Computed values

Compound; Case; Theory; Remark; ETS − E(separated reactants) [eV]; TS energy on the inhibited surface relative to that on the uninhibited surface, each at its best site [eV]
amorphous SiO2 with 4.1 OH/nm²; "reaction Ru(PhEt)(Et-chd) → Ru(PhEt)* + Et-chd (Ru(PhEt)(Et-chd) = (1-ethyl-1,4-cyclohexadiene)(ethylbenzene)ruthenium) at a full inhibitor layer of acetic acid (bound by AcOH + OH* → C2H3O2* + H2O; 3.4 per nm²), less one molecule per cell,, 1.45 nm² cell"; rev-vdW-DF2//r2SCAN+rVV10; "not checked against measurements; from a constrained structure, not a true saddle; one patch of a glass that a learned potential made; the constraint may raise the top; the slab has a lower form; the true top may be higher"; 1.99; 1.58